DFT results

[LAK on r2SCAN geometries] non-crystalline InGaZnO4 formed by cooling at 270 kelvin per picosecond, O atom (bonded to 1 In, 1 Ga and 2 Zn; 3.35 Å from the defect) at interstitial H (charge -1; as a hydroxyl; nearest metals Ga at 2.2 Å, In at 2.6 Å, In at 2.6 Å, Zn at 2.9 Å and In at 3.4 Å) (remark: such values missed their lab check; a learned potential made the glass; it may ionize in a larger cell; metals trap two of the electrons, and in HSE06 such forms are almost never as stable as charge +1): quadrupole coupling C_Q of ¹⁷O = -2.20 MHz